crystal  space group  system  functional  remark  result
Mg+V co-substituted rocksalt AlN (cation-site fractions: 4.17% Mg, 2.08% V)  -  relaxed lattice parameters and positions (zero stress), one Al₄₅Mg₂VN₄₈ SQS, no configurational averaging  r²SCAN+rVV10  this method missed its lab check  total energy relative to the wurtzite structure 269.9 meV per formula unit
Ta(NH₂)I₄* → Ta(NH₂)I₃* + I* on the N-terminated ε-TaN(101̄1) surface  -  -  optB88-vdW//rev-vdW-DF2  the same calculation in rev-vdW-DF2 missed its lab check; the barrier may be far too high, as the path may not begin at the reactant's lowest pose  activation energy from the adsorbed reactant 0.67 eV
amorphous HfF₄ (a-HfF₄)  -  reaction HfBr2* + 2 F* → Hf vacancy + HfF2Br2(g) at a top Hf atom (originally bonded to 6 F), simulation cell with a 1.39 nm² cross-section parallel to the surface  RPBE//r²SCAN+rVV10  not checked against measurements; one site of one small amorphous model  etch product desorption energy 0.28 eV
the gas-phase dissociative ionization e⁻ + BrF3 → BrF2⁺ + F + 2 e⁻  -  -  ωB97M-V//ωB97X-D3(BJ)  not checked against measurements  thermodynamic threshold (T = 0 K) 12.82 eV
P-4m2 Si₃Ge doped with 1.5×10²¹ cm⁻³ Ga (12.5% of the Ge sites)  -  ordered-alloy model without spin-orbit coupling, periodic arrangement of neutral dopant atoms, undoped bulk r2SCAN cell dimensions  LAK on r²SCAN geometries  the same calculation in HSE06 missed its lab check  calculated energy gap change of the dopant-free host with an equal number of holes in a homogeneous neutralizing background 0.030 eV; optical mass of the pristine host at the same hole density with compensating jellium 0.391 m₀; bare plasma frequency ω_p of the pristine host at equal hole density in a uniform neutralising background 2.31 eV
thermal ALD of CoAl on Al/Co-terminated CoAl(110) from Co(CH2CHCH2)(CO)3, then AlI3, then H2  -  doses: 10 Pa for 2 s then 100 Pa for 10 s then 100 Pa for 10 s, with 5 s purges  a mean-field microkinetic model on r²SCAN+rVV10//rev-vdW-DF2 (worse than guessing on published processes)  this model missed its lab check; growth from the precursor alone may be false; the model has no sink for the precursor's carbon, so any that stays limits growth; the slab's lower magnetic state isn't used; self-limited growth, off the film's composition  net areal density of Al atoms added per cycle at 200 °C 0.029 atoms/nm²; net areal density of Co atoms added per cycle at 200 °C 1.7 atoms/nm²
orthorhombic antipolar Hf₀.₅Zr₀.₅O₂ (space group No. 61, Pbca) containing gallium on 12.5% and tantalum on 12.5% of its cation sites  -  relaxed lattice parameters and positions (zero stress), one Hf₁₂Zr₁₂Ga₄Ta₄O₆₄ SQS, no configurational averaging  LDA  not checked against measurements  smallest of the three pseudocubic lattice parameters 4.918 Å; intermediate axis length of the pseudocubic unit cell 4.977 Å; longest pseudocubic lattice parameter 5.144 Å
zincite (ZnO)  -  vacancy–N defect pair (VO–NO), charge +2, spin 1/2, about Cs symmetry, nucleus: Zn with 1 N at 1.88 Å and 2 O at 1.89 Å, 1.88 Å from the atom with the most spin  r²SCAN on HSE06 geometries  the isotropic part lacks core polarization  ⁶⁷Zn isotropic hyperfine interaction A_iso -35.2 MHz; ⁶⁷Zn dipolar hyperfine coupling T (A∥ = a_iso + 2T) -4.07 MHz
an O dangling bond (backed by two Hf) near the interface of amorphous HfO2 on monolayer MoS2  -  1.2 Å into the amorphous HfO2 from interface 1  HSE06+D3(BJ)  one site in one model; this method missed its lab check  vertical level above valence band of monolayer MoS2 (charge 0 to -1) 1.77 eV; lattice relaxation energy following the vertical 0 → -1 transition 1.34 eV; mass-weighted structural difference between the equilibrium geometries in charge states 0 and -1 7.0 amu^½ Å
isolated neutral Ar–Tc atom pair  -  in the lowest electronic state located  scalar-relativistic r²SCAN  -  HOMO eigenvalue at an interatomic distance of 0.6 Å -5.28 eV; HOMO eigenvalue at an interatomic distance of 0.7 Å -5.33 eV; HOMO eigenvalue at an interatomic distance of 0.8 Å -5.08 eV; HOMO eigenvalue at an interatomic distance of 0.9 Å -4.26 eV; HOMO eigenvalue at an interatomic distance of 1 Å -4.43 eV; HOMO eigenvalue at an interatomic distance of 1.1 Å -4.91 eV
SrZn₂  Imma, #74  r²SCAN geometry, a < c < b setting  LAK  -  ρ₀λ product along a (constant mean free path approximation) 20.1 ×10⁻¹⁶ Ω m²; resistivity–mean free path product for transport along b, constant-λ approximation 19.2 ×10⁻¹⁶ Ω m²; ρ₀λ product along c (constant mean free path approximation) 19.5 ×10⁻¹⁶ Ω m²; ρλ (constant λ, from direction-averaged σ) 19.6 ×10⁻¹⁶ Ω m²
Mo3Al  Pm-3n  0.2 at.% excess Mo  PBEsol + dilute-defect thermodynamics  the same calculation in r2SCAN missed its lab check on diffusion in compounds; a lower path may exist  Q_eff for diffusion via divacancies at 300 °C, E_f + E_m 7.33 eV